tetragonal CdY$_2$Ag (space group #123)
functional: DFT-PBEsol
Debye temperature Θ$_D$ from the average sound velocity: 225.6 K

cubic CoPdAs (space group #216)
functional: DFT-HSE06
remark: doubtful: a missing or small moment may come from starting with too little spin, or none; without LO-TO splitting
highest-frequency Γ mode without LO–TO splitting: 239 cm^-1